CaBi2F8 [I4/mmm] / r2SCAN / D_calc: 5.85 g/cc / energy relative to competing phases: 72 meV per atom / E_coh: 4.23 eV/atom